wet-chemical oxidation by aqueous ClO⁻ of the Si-Si bond of SiF2-Si on a Si(100)-like edge of a 10-atom Si cage cluster passivated with H, concerted oxidation with 3 additional explicit waters, etchant concentration 1 mol L⁻¹ by ωB97M-V/C-PCM//B3LYP-D4 (remark: this method missed its lab check) => G_rel of the reactant complex (RC) at 25 °C, with the infinitely separated reactants set to zero 33.6 kJ/mol, ΔG of the product complex vs. separated reactants (25 °C) -482.6 kJ/mol